DFT results

Zr(NEtMe)4 adsorbed on bare Ti(0001), molecularly adsorbed at 0.64 per nm²
functional: r2SCAN+rVV10
remark: may include a change of the slab's magnetic state; the slab's magnetism is unchecked; the slab's magnetism is probably much exaggerated; at best metastable, as a reacted form is lower in r2SCAN+rVV10
largest change in C-N bond length on adsorption: 0.034 Å